With SevenNet-0 (machine-learned potential), we obtain for orthorhombic YAlO₃ [No. 74] (remark: without LO-TO splitting) a highest optical phonon frequency at Γ of 735 cm⁻¹.

Calculations on AlB3N3P [Imm2] with HSE06@PBE yield a calculated E_gap of 1.9 eV.

Calculations on rhombohedral GaAlO₃ [No. 167] with r²SCAN yield a volume of 9 Å³ per atom.

Calculations on trigonal Ti₃Ta₃Al₂C₄ [No. 156] ((101̄0) biaxial strain, ε = -1%) with LDA yield a N(E) within ~0.4 eV of E_F of 0.313 states/eV per atom.

With GGA-PBE, we obtain for trigonal ZrWN₂ [No. 164] a lowest q = 0 optical phonon frequency ν_opt (minus sign if imaginary) of 153.3 cm⁻¹.

With PBE+D3(BJ), we obtain for WTaS2Se2 [P3m1] (on the lattice of WVS2Se2) a N(E) within ~0.4 eV of E_F of 0.352 states/eV per atom.

Calculations on orthorhombic Pb₂SnTe₄ [No. 40] with GGA-PBE (remark: doubtful) yield a direction-averaged hole mass m_h (harmonic mean) of 0.595 m₀.

With GGA-PBE, we obtain for ZrWSi2 [Pmmm] a N(E) within ~0.2 eV of E_F of 0.552 states/eV per atom and a mean carrier speed at the Fermi energy of 5.451 10⁵ m/s.